Simulation summary

According to r²SCAN+rVV10, OH adsorbed on hydroxylated wurtzite ZnO(0001), with 5.6 bridging OH per nm² (coverage 0.92 per nm², intact) (remark: the program warned about an electronic state; a self-trapped state could be lower; the gap nearly closes, so it's sensitive to the cell and method; the slab has an unscreened polarization field; a bond of the surface opens) has a length of the shortest adsorbate-to-surface O-Zn bond of 2.07 Å and a largest change in O-H bond length on adsorption of -0.012 Å.